Within LDA, an O substitutional on S (OS) (site 1 of 2) in arsenic(II) sulfide (AsS) (P2₁2₁2₁) (1 of 16 replaced) (remark: doubtful: it includes the strain energy of another functional's geometry) is found to have a substitutional energy of -1.29 eV.
Within rVV10, In substituting for Ga (site 1 of 3) in Sr2Pd3AuGa4 (P-4m2) (1 in 16) (remark: doubtful: it includes the strain energy of another functional's geometry) is found to have a substitutional energy of 0.25 eV.
Zn on a lattice site (ZnTi) in alpha-titanium (P6₃/mmc) (1 of 36 replaced) was studied in r2SCAN, where its substitutional energy equals -0.33 eV.
A Ca substitutional on Mg (CaMg) in Mg-W-Rh compound MgWRh₆ (P4/mmm) (1 of 4 replaced) was studied in PBEsol, where its substitutional energy equals 0.77 eV.
Pb substituting for Al in IrCuAl2 (Fm-3m) (1 in 16) was studied in HSE06 (remark: doubtful), where its substitutional energy equals 3.16 eV.
A Ni substitutional on Pt (NiPt) (next to 2 Pt, 4 Si, 4 Ti and 2 Zr) in ZrTiPt₂Si₂ (zirconium titanium platinum silicide) (Pmc2₁) (1 of 8 replaced) was studied in PBEsol, where its substitutional energy equals 0.60 eV.
Within PET-OMat-S (machine-learned potential), a Ga substitutional on Si (GaSi) in GeSiCSn (Pmc2₁) (1 of 8 replaced) is found to have a substitutional energy of 0.57 eV.
A Zr substitutional on Cd (ZrCd) in dicadmium stannate (Cd₂SnO₄) (Pbam) (1 of 8 replaced) was studied in r2SCAN+D3(BJ)-ATM, where its substitutional energy equals -3.62 eV.